First-principles data

[DFT-LDA] C1 Cr1 Fe1 N1 in P3m1, No. 156, (1,1) superlattice: magnetic moment = 0.53 μB per atom
[r2SCAN meta-GGA] Cu2 Ir1 Ni1 in P3m1, No. 156: magnetic moment = 0.27 μB per atom